Calculated properties

crystal  symmetry  system  method  AMSET thermopower at n = 10¹⁹ cm⁻³ and T = 900 K [μV K⁻¹]  maximum n-type power factor at 900 K (AMSET) [μW/(cm K²)]  n-type PF_max at 900 K (AMSET, best axis) [μW/(cm K²)]  ratio of the maximum n-type power factor along the best axis to the worst-axis power factor at the same carrier concentration (AMSET, 900 K)  maximum n-type thermoelectric figure of merit at 900 K for an assumed κL
tetragonal Sc2In8O11  I4/m  temperature: 900, bands: hse06, carriers: electrons, doping: 19  AMSET without the carriers' screening of phonons (r2SCAN's bands fitted to HSE06's, with spin-orbit coupling)  -270  3.2  4.8  1.9  0.24
rhombohedral Tl3Ni4InO14  R-3m  temperature: 900, bands: hse06, carriers: electrons, doping: 19  AMSET without the carriers' screening of phonons (r2SCAN's bands fitted to HSE06's, with spin-orbit coupling)  -713  11.8  15.1  1.5  0.90